Q: What does LDA give for a 2D sheet of InGaS2 (indium gallium sulfide) (R3m) (1L) (remark: doubtful)?
A: The ionization energy is 6.66 eV.

Q: What does GGA-PBE give for Cs3HBr2(11-20) surface (P-6m2) (7.3 Å thick)?
A: The ionization energy is 3.49 eV.

Q: What does GGA-PBEsol give for a 2D sheet of In5GaTe6 (indium gallium telluride)?
A: The ionization energy is 5.48 eV.

Task: estimate the GGA-PBEsol result for the (001) surface of Cd2As3I (C2/c) (7.8 Å film).
Answer: ionization energy 4.78 eV

Q: What does GGA-PBEsol give for the (10-10) facet of SnGe (tin germanide) (P63mc) (H-terminated 3.7 Å slab)?
A: The ionization energy is 4.82 eV.

Task: estimate the HSEsol result for the (010) facet of AlNbO4 (aluminum niobium oxide) (Pnc2) (11.5 Å thick).
Answer: ionization energy 8.41 eV

Task: estimate the GGA-PBE result for the (11-20) facet of In2GaAlP4 (indium gallium aluminum phosphide) (P3m1) (8.1 Å thick).
Answer: ionization energy 5.54 eV

Task: estimate the GGA-PBE result for the (11-20) facet of AlGaN2 (aluminum gallium nitride) (P3m1) (4.7 Å thick).
Answer: ionization energy 5.46 eV

Q: What does GGA-PBEsol give for the (100) facet of HfSnO4 (hafnium tin oxide) (Cmmm) (6.7 Å thick)?
A: The ionization energy is 7.72 eV.

Task: estimate the GGA-PBEsol result for Y2CSe(11-20) surface (R-3m) (7.4 Å thick).
Answer: ionization energy 3.36 eV

Q: What does GGA-PBE give for wurtzite AlN(10-10) surface (P63mc) (8.1 Å thick)?
A: The ionization energy is 5.63 eV.
As measured, AlN (P63mc) has an ionisation energy of 9.5 eV (air-exposed epitaxial film, unchanged after sputter and anneal, synchrotron ARUPS).

Q: What does GGA-PBEsol give for Pb2SSe(11-20) surface (R-3m) (8.6 Å thick)?
A: The ionization energy is 4.64 eV.

Task: estimate the GGA-PBE result for the (110) facet of TlAs (thallium arsenide) (F-43m) (13.5 Å thick).
Answer: ionization energy 4.62 eV

Task: estimate the PBE+D3(BJ) result for GaCsS2-mC16(100) surface (C2/c) (10.7 Å thick).
Answer: ionization energy 4.98 eV

Task: estimate the HSE06@PBE result for a (0001) slab of Si3N4 (slab thickness of about 7 Å).
Answer: ionization energy 6.68 eV

Task: estimate the LDA result for a 2D sheet of tetradymite-type Sb2SeTe2 (1L).
Answer: ionization energy 5.08 eV

Q: What does GGA-PBEsol give for Ca4SiGe(101) surface (P4/mmm) (4.1 Å thick)?
A: The ionization energy is 2.79 eV.

Task: estimate the LDA result for a sheet of Sb2SSeTe (R3m) (1 layer) (remark: doubtful).
Answer: ionization energy 5.20 eV

Task: estimate the PBE0@PBE result for Zn3SSeTe(11-20) surface (P3m1) (6.1 Å thick).
Answer: ionization energy 6.62 eV

Q: What does GGA-PBEsol give for the (100) facet of InAlP2 (indium aluminum phosphide) (Pmn21) (8.0 Å thick)?
A: The ionization energy is 5.67 eV.

Q: What does HSE06@PBE give for a sheet of InAl2GaSe6 (Cm) (1 layer) (remark: doubtful)?
A: The ionization energy is 6.15 eV.

Q: What does GGA-PBEsol give for MgGeN2(11-20) surface (P3m1) (4.8 Å thick)?
A: The ionization energy is 5.25 eV.

Task: estimate the LDA result for a 2D sheet of SnO (tin oxide) (Pmn21) (number of layers: 3).
Answer: ionization energy 5.28 eV
Experiment gives SnO (P4/nmm) an ionisation energy of 4.65 eV (film, p-type, measured in air, photoelectron spectroscopy in air).

Task: estimate the HSE result for a 2D sheet of Mo2S3Se.
Answer: ionization energy 6.18 eV

Task: estimate the GGA-PBE result for Tl6TeO6(0001) surface (R-3) (11.2 Å thick).
Answer: ionization energy 4.30 eV

Q: What does GGA-PBEsol give for a neutral missing Te atom (v_Te) in a sheet of Bi2Te2S (periodic cell with 35 atoms)?
A: The ionization energy is 5.21 eV.

Task: estimate the MS2 result for rock salt RbCl(001) surface (Fm-3m) (16.4 Å thick).
Answer: ionization energy 6.24 eV

Task: estimate the PBE0@PBE result for the (0001) facet of quartz (SiO2) (P3121) (9.1 Å thick).
Answer: ionization energy 10.14 eV
In experiments on SiO2 (amorphous), the ionisation energy is 9.4 eV.

Q: What does HSE06@PBE give for the (11-20) facet of Zr2IrAuSn2 intermetallic (R3m) (4.5 Å thick) (remark: doubtful: the step to a band edge, which was taken from another method's bands, may not hold here)?
A: The ionization energy is 4.16 eV.

Q: What does GGA-PBE give for Zn2SeS(100) surface (Pmn21) (7.8 Å thick)?
A: The ionization energy is 6.10 eV.

Q: What does GGA-PBEsol give for the (11-20) facet of InGaSb2 (indium gallium antimonide) (P3m1) (4.5 Å thick)?
A: The ionization energy is 4.96 eV.

Q: What does PW91 give for the (100) surface of MgZnTe2 (Pmn21) (6.7 Å film)?
A: The ionization energy is 5.52 eV.